First-principles data

compound; space group; method; calculated energy band gap [eV]
Li3PS4; I-42m; GW (G0W0 from PBEsol); 4.57